DFT results

[r2SCAN] InSb (space group F-43m) doped with 9.0×10²⁰ cm⁻³ Cd occupying 6.25% of the In sublattice, periodic array of neutral dopants, at the undoped r2SCAN+rVV10 lattice, no spin-orbit coupling (remark: the same calculation in HSE06 missed its lab check): rise of the absorption edge = 0.626 eV, optical effective mass of the holes = 0.402 m_e, unscreened plasma energy = 1.76 eV
[r2SCAN] ZnSe (F-43m) with Cu on 6.25% of the Zn sites (1.4×10²¹ cm⁻³), periodic array of neutral dopants, at the undoped r2SCAN lattice, no spin-orbit coupling (remark: the same calculation in HSE06 missed its lab check): rise of the absorption edge (undoped host with as many holes in rigid bands) = 0.428 eV, optical effective mass (undoped host with as many holes in rigid bands) = 0.717 m_e, unscreened plasma energy (undoped host with as many holes in rigid bands) = 1.63 eV
[r2SCAN] ZnTe (F-43m) with Cl on 1.56% of the Te sites (2.8×10²⁰ cm⁻³), periodic array of neutral dopants, at the undoped r2SCAN+rVV10 lattice, no spin-orbit coupling (remark: the same calculation in HSE06 missed its lab check; the sampled k-points may miss some valleys): rise of the absorption edge (undoped host with as many electrons in jellium) = 0.530 eV, optical effective mass (undoped host with as many electrons in jellium) = 0.231 m_e, unscreened plasma energy (undoped host with as many electrons in jellium) = 1.29 eV
[LAK on r2SCAN geometries] GaSb (space group F-43m) doped with 5.5×10²⁰ cm⁻³ Cd occupying 3.12% of the Ga sublattice, periodic array of neutral dopants, at the undoped r2SCAN+rVV10 lattice, no spin-orbit coupling (remark: the same calculation in HSE06 missed its lab check): rise of the absorption edge = 0.417 eV, optical effective mass of the holes = 0.330 m_e, unscreened plasma energy = 1.52 eV
[TASK on r2SCAN geometries] ZnTe (space group F-43m) doped with 5.6×10²⁰ cm⁻³ N occupying 3.12% of the Te sublattice, periodic array of neutral dopants, at the undoped r2SCAN+rVV10 lattice, no spin-orbit coupling (remark: the same calculation in HSE06 missed its lab check): rise of the absorption edge (undoped host with as many holes in rigid bands) = 0.281 eV, optical effective mass (undoped host with as many holes in rigid bands) = 0.518 m_e, unscreened plasma energy (undoped host with as many holes in rigid bands) = 1.22 eV
[TASK on r2SCAN geometries] Sn-doped InGaZnO₄ (R3m, 4% of Zn sites, 4.9×10²⁰ cm⁻³), crystal with Ga and Zn in separate layers, periodic array of neutral dopants, at the undoped r2SCAN lattice, no spin-orbit coupling (remark: the same calculation in HSE06 missed its lab check): rise of the absorption edge (undoped host with as many electrons in rigid bands) = 1.058 eV, optical effective mass (undoped host with as many electrons in rigid bands) = 0.424 m_e, unscreened plasma energy (undoped host with as many electrons in rigid bands) = 1.79 eV
[r2SCAN] Zn₂SnO₄ (P₄₁₂₂) with 25% Ta substitution for Sn (3.1×10²¹ cm⁻³), periodic array of neutral dopants, at the undoped r2SCAN lattice, no spin-orbit coupling (remark: the same calculation in HSE06 missed its lab check): rise of the absorption edge (undoped host with as many electrons in rigid bands) = 1.912 eV, optical effective mass (undoped host with as many electrons in rigid bands) = 0.591 m_e, unscreened plasma energy (undoped host with as many electrons in rigid bands) = 2.68 eV
[TASK on r2SCAN geometries] CdTe (space group F-43m) doped with 9.0×10²⁰ cm⁻³ Cu occupying 6.25% of the Cd sublattice, periodic array of neutral dopants, at the undoped r2SCAN+rVV10 lattice, no spin-orbit coupling (remark: the same calculation in HSE06 missed its lab check): rise of the absorption edge = 0.080 eV
[LAK on r2SCAN geometries] P63mc ZnO containing 2.6×10²¹ cm⁻³ of Mo_Zn substitutional defects (6.25% of Zn sites), periodic array of neutral dopants, at the undoped r2SCAN lattice, site symmetry m, no spin-orbit coupling (remark: the same calculation in HSE06 missed its lab check; another form is close in energy, and other methods may prefer it): rise of the absorption edge (undoped host with as many electrons in rigid bands) = 1.965 eV, optical effective mass (undoped host with as many electrons in rigid bands) = 0.579 m_e, unscreened plasma energy (undoped host with as many electrons in rigid bands) = 2.51 eV
[LAK on r2SCAN+rVV10 geometries] Cd_In-substituted γ-InSe (R3m) at an Cd fraction of 6.25% on the In site, 1.1×10²¹ cm⁻³, bulk layered crystal, periodic array of neutral dopants, site beside 3 Se and 1 In (in its layer's lower half, along z), at the undoped r2SCAN+rVV10 lattice, site symmetry 3m, no spin-orbit coupling (remark: the same calculation in HSE06 missed its lab check; another form is close in energy, and other methods may prefer it): rise of the absorption edge (undoped host with as many holes in rigid bands) = 0.878 eV, optical effective mass (undoped host with as many holes in rigid bands) = 0.677 m_e, unscreened plasma energy (undoped host with as many holes in rigid bands) = 1.47 eV
[LAK on r2SCAN geometries] GaSb (space group F-43m) doped with 5.5×10²⁰ cm⁻³ Ge occupying 3.12% of the Sb sublattice, periodic array of neutral dopants, at the undoped r2SCAN+rVV10 lattice, no spin-orbit coupling (remark: the same calculation in HSE06 missed its lab check): rise of the absorption edge = 0.429 eV, optical effective mass of the holes = 0.326 m_e, unscreened plasma energy = 1.52 eV
[TASK on r2SCAN geometries] P-doped ZnTe (F-43m, 6.25% of Te sites substituted, 1.1×10²¹ cm⁻³), periodic array of neutral dopants, at the undoped r2SCAN+rVV10 lattice, no spin-orbit coupling (remark: the same calculation in HSE06 missed its lab check): rise of the absorption edge (undoped host with as many holes in rigid bands) = 0.452 eV, optical effective mass (undoped host with as many holes in rigid bands) = 0.537 m_e, unscreened plasma energy (undoped host with as many holes in rigid bands) = 1.69 eV
[r2SCAN] ZnTe (F-43m) with Li on 6.25% of the Zn sites (1.1×10²¹ cm⁻³), periodic array of neutral dopants, at the undoped r2SCAN+rVV10 lattice, no spin-orbit coupling (remark: the same calculation in HSE06 missed its lab check): rise of the absorption edge = 0.531 eV, optical effective mass of the holes = 0.574 m_e, unscreened plasma energy = 1.63 eV
[TASK on r2SCAN geometries] ZnSe (F-43m) with Cl on 3.12% of the Se sites (6.9×10²⁰ cm⁻³), periodic array of neutral dopants, at the undoped r2SCAN lattice, no spin-orbit coupling (remark: the same calculation in HSE06 missed its lab check): rise of the absorption edge (undoped host with as many electrons in rigid bands) = 1.156 eV, optical effective mass (undoped host with as many electrons in rigid bands) = 0.412 m_e, unscreened plasma energy (undoped host with as many electrons in rigid bands) = 1.52 eV
[LAK on r2SCAN geometries] Zn-doped GaSb (F-43m, 6.25% of Ga sites substituted, 1.1×10²¹ cm⁻³), periodic array of neutral dopants, at the undoped r2SCAN+rVV10 lattice, no spin-orbit coupling (remark: the same calculation in HSE06 missed its lab check): rise of the absorption edge = 0.689 eV, optical effective mass of the holes = 0.355 m_e, unscreened plasma energy = 2.07 eV
[r2SCAN] MgZnO₂ (Pmc21) with 3.12% of the O sites occupied by H (1.3×10²¹ cm⁻³), ordered alloy, periodic array of neutral dopants, site beside 2 Mg and 2 Zn, at the undoped r2SCAN lattice, site symmetry m, no spin-orbit coupling (remark: the same calculation in HSE06 missed its lab check; another form is close in energy, and other methods may prefer it): rise of the absorption edge (undoped host with as many electrons in rigid bands) = 1.109 eV, optical effective mass (undoped host with as many electrons in rigid bands) = 0.506 m_e, unscreened plasma energy (undoped host with as many electrons in rigid bands) = 1.90 eV
[HSE06 on r2SCAN geometries] CdTe (F-43m) with Na on 3.12% of the Cd sites (4.5×10²⁰ cm⁻³), periodic array of neutral dopants, at the undoped r2SCAN+rVV10 lattice, no spin-orbit coupling (remark: this method missed its lab check): rise of the absorption edge (undoped host with as many holes in rigid bands) = 0.262 eV, optical effective mass (undoped host with as many holes in rigid bands) = 0.593 m_e, unscreened plasma energy (undoped host with as many holes in rigid bands) = 1.02 eV
[LAK on r2SCAN geometries] rhombohedral InGaZnO₄ (R3m) with Lu substituting for 11.1% of the Zn (1.4×10²¹ dopants per cm³), crystal with Ga and Zn in separate layers, periodic array of neutral dopants, at the undoped r2SCAN lattice, no spin-orbit coupling (remark: the same calculation in HSE06 missed its lab check): rise of the absorption edge (undoped host with as many electrons in rigid bands) = 1.323 eV, optical effective mass (undoped host with as many electrons in rigid bands) = 0.466 m_e, unscreened plasma energy (undoped host with as many electrons in rigid bands) = 2.01 eV
[LAK on r2SCAN geometries] MgZnO₂ (Pmc21) with 6.25% of the Zn sites occupied by Sb (1.3×10²¹ cm⁻³), ordered alloy, periodic array of neutral dopants, at the undoped r2SCAN lattice, site symmetry m, no spin-orbit coupling (remark: the same calculation in HSE06 missed its lab check; another form is close in energy, and other methods may prefer it): rise of the absorption edge (undoped host with as many electrons in rigid bands) = 1.094 eV, optical effective mass (undoped host with as many electrons in rigid bands) = 0.505 m_e, unscreened plasma energy (undoped host with as many electrons in rigid bands) = 1.90 eV
[HSE06 on r2SCAN geometries] InSb (space group F-43m) doped with 9.0×10²⁰ cm⁻³ Si occupying 6.25% of the Sb sublattice, periodic array of neutral dopants, at the undoped r2SCAN+rVV10 lattice, no spin-orbit coupling (remark: this method missed its lab check): rise of the absorption edge (undoped host with as many holes in rigid bands) = 0.608 eV, optical effective mass (undoped host with as many holes in rigid bands) = 0.393 m_e, unscreened plasma energy (undoped host with as many holes in rigid bands) = 1.78 eV
[TASK on r2SCAN geometries] GaSb (space group F-43m) doped with 2.7×10²⁰ cm⁻³ Cd occupying 1.56% of the Ga sublattice, periodic array of neutral dopants, at the undoped r2SCAN+rVV10 lattice, no spin-orbit coupling (remark: the same calculation in HSE06 missed its lab check): rise of the absorption edge (undoped host with as many holes in rigid bands) = 0.322 eV, optical effective mass (undoped host with as many holes in rigid bands) = 0.293 m_e, unscreened plasma energy (undoped host with as many holes in rigid bands) = 1.14 eV
[LAK on r2SCAN geometries] ZnO in the P63mc structure containing 5.9×10²⁰ yttrium impurities per cubic centimeter on 1.39% of the zinc lattice positions, periodic array of neutral dopants, at the undoped r2SCAN lattice, no spin-orbit coupling (remark: the same calculation in HSE06 missed its lab check): rise of the absorption edge (undoped host with as many electrons in rigid bands) = 0.923 eV, optical effective mass (undoped host with as many electrons in rigid bands) = 0.398 m_e, unscreened plasma energy (undoped host with as many electrons in rigid bands) = 1.43 eV
[LAK on r2SCAN geometries] GaSb (space group F-43m) doped with 5.5×10²⁰ cm⁻³ Se occupying 3.12% of the Sb sublattice, periodic array of neutral dopants, at the undoped r2SCAN+rVV10 lattice, no spin-orbit coupling (remark: the same calculation in HSE06 missed its lab check): rise of the absorption edge (undoped host with as many electrons in rigid bands) = 0.501 eV, optical effective mass (undoped host with as many electrons in rigid bands) = 0.178 m_e, unscreened plasma energy (undoped host with as many electrons in rigid bands) = 2.06 eV
[LAK on r2SCAN geometries] GaSb (F-43m) with Ge on 6.25% of the Sb sites (1.1×10²¹ cm⁻³), periodic array of neutral dopants, at the undoped r2SCAN+rVV10 lattice, no spin-orbit coupling (remark: the same calculation in HSE06 missed its lab check): rise of the absorption edge (undoped host with as many holes in rigid bands) = 0.706 eV, optical effective mass (undoped host with as many holes in rigid bands) = 0.354 m_e, unscreened plasma energy (undoped host with as many holes in rigid bands) = 2.07 eV